Calculations on GdNiSn (space group Pnma) with PBE+U yield a maximum site-projected spin moment of 6.920 μ_B. Calculations on Sr2FeNbO6 (space group P4/mmm) with HSE06 hybrid DFT yield a maximum site-projected spin moment of 4.248 μ_B. With WC, we obtain for TiCo (space group Pm-3m) (at 12 GPa) (remark: doubtful) a maximum site-projected spin moment of 0.499 μ_B. With optB88-vdW, we obtain for MnZnO2 (space group Pmc21) (biaxially strained by -1% in the (001) plane) a maximum site-projected spin moment of 4.516 μ_B, an E_strain of 1.246 meV atom⁻¹ and a direction-averaged in-plane stress σip (positive for tension) of -1.528 GPa. Calculations on Ta6Mn4Au5 (space group Pnnm) with DFT (PBE) yield a maximum site-projected spin moment of 3.170 μ_B. With DFT (PBE), we obtain for RuCoSn2 (space group P21) (biaxially strained by -1% in the (010) plane) a maximum site-projected spin moment of 0.937 μ_B, an E_strain of 2.521 meV atom⁻¹ and a direction-averaged in-plane stress σip (positive for tension) of -2.329 GPa. With r2SCAN meta-GGA, we obtain for Li3Ni3TiO8 (space group C2/c) a maximum site-projected spin moment of 1.630 μ_B. With DFT (PBE), we obtain for Cr21Fe2C6 (space group Fm-3m) a maximum site-projected spin moment of 1.780 μ_B.